Simulation summary

Q: What does RPA@r2SCAN give for Au2AgZn in P4/mmm?
A: The energy of formation is -0.16 eV/atom.

Q: What does PBEsol give for HfNbN2 in Pmma?
A: The energy of formation is -1.55 eV/atom.